DFT (r2SCAN) gives P2PdRb2 (space group Cmcm, #63) a r2SCAN Eg w/o SOC of 1.17 eV. hybrid DFT (HSE06) predicts that Li4MnO4 (space group P-1) has a calculated lowest direct bandgap of 2.40 eV. r²SCAN+rVV10 shifted to the HSE06 gap gives Na2PuCl5 (space group Cmcm) a long-wavelength limit of the optical refractive index n∞ of 1.57, an optical permittivity ε_opt of 2.47, a n at 589 nm of 1.59, an optical birefringence (λ → ∞) of 0.035, a birefringence (λ = 589 nm) of 0.036 and an Abbe's number of 48. DFT (r2SCAN) gives Cu3GaZr4 (space group Pmm2, #25) a calculated band gap Eg of 0.00 eV. DFT (r2SCAN) predicts that KLi3O4Pb (space group P-1, #2) has an elastic constant C11 of 139 GPa, an elastic constant C12 of 45.1 GPa, an elastic constant C13 of 43.3 GPa, an elastic constant C22 of 106 GPa, an elastic constant C23 of 43.9 GPa and an elastic constant C33 of 111 GPa. r²SCAN shifted to the HSE06 gap gives FNa3O10P2Ti2 (space group Fmm2, #42) a threshold energy for direct absorption of 1 per micrometer of 5.66 eV, a calculated optical absorption onset relative to Eg of 0.38 eV, a threshold energy for direct absorption of 10 per micrometer of 5.69 eV, a direct absorption coefficient at 589 nm of 0.00 per μm and an ideal solar cell efficiency for a 0.5 μm thick absorber with direct absorption only of 0.0 %. DFT (r2SCAN) gives LaSi4Y2Zn4 (space group Immm, #71) a n(Zn 3d) per atom summed over filled states of 9.9, an occupied Zn 3d band centre relative to EF of -8.00 eV, a n(Si 3p) per atom summed over filled states of 3.5 and an occupied Si 3p band centre relative to EF of -3.28 eV. DFT (r2SCAN) gives Au3LaPd (space group P2_1/m, #11) a Fermi-level DOS projected onto La 5d orbitals (per eV per La atom) of 0.70, a Fermi-level DOS projected onto La 4f orbitals (per eV per La atom) of 0.065, a Fermi-level DOS projected onto Pd 4d orbitals (per eV per Pd atom) of 0.12 and a Fermi-level DOS projected onto Au 5d orbitals (per eV per Au atom) of 0.062. DFT (r2SCAN) gives AgS2V (space group P6_3/mmc, #194) (remark: With all its spins parallel, the crystal lies 24 meV per spin above this order in r2SCAN, which is far less than in the model. So its spins don't follow the model, and none of these values can be relied on) an AFM ordering temperature (TN) of 134 K, a T_ord (mean field) of 369 K, a Weiss temperature of -1180 K, an energy span of the magnon dispersion of 502 meV, a largest spin-wave velocity of 210 km/s and a minimum magnon velocity v_min of 100 km/s. DFT (r2SCAN) predicts that In2Sc (space group I4_1/amd, #141) has a Fermi-level DOS projected onto Sc 3d orbitals (per eV per Sc atom) of 0.96, a Fermi-level DOS projected onto In 5s orbitals (per eV per In atom) of 0.047 and a Fermi-level DOS projected onto In 5p orbitals (per eV per In atom) of 0.28. r²SCAN+rVV10 predicts that Cl7Sb2Tl (space group P-1, #2) has a n(Tl 6s) per atom summed over filled states of 2.0, a band center ε_6s − E_VBM of occupied Tl states of -2.93 eV, a n(Tl 6p) per atom summed over filled states of 0.7, a n(Sb 5s) per atom summed over filled states of 1.9, a band center ε_5s − E_VBM of occupied Sb states of -7.00 eV and a n(Sb 5p) per atom summed over filled states of 2.0. DFT (r2SCAN) gives Al8Cr4La (space group I4/mmm, #139) a magnetization M of 0.00 μ_B/atom. DFT (r2SCAN) gives Mg2HfIr3 (space group Cmmm) a volume per atom of 15.6 Å³/atom. r²SCAN+rVV10 predicts that Rb3S3Si (space group C2/m, #12) has a distance to the convex hull of 0.0 meV per atom, an E_coh of 3.71 eV per atom and a mass per unit volume of 3.03 g/cm^3. DFT (r2SCAN) predicts that Ti2Pd2Au2InAl (space group P-4m2) has an intensity reflection coefficient at 450 nm of 47 %, an intensity reflection coefficient at 550 nm of 43 %, an intensity reflection coefficient at 633 nm of 42 % and an intensity reflection coefficient at 650 nm of 43 %. DFT (r2SCAN) predicts that Ti2Sb (space group I4/mmm) has an average QTAIM atomic volume of Ti of 13.2 Å³ and an average QTAIM atomic volume of Sb of 30.4 Å³.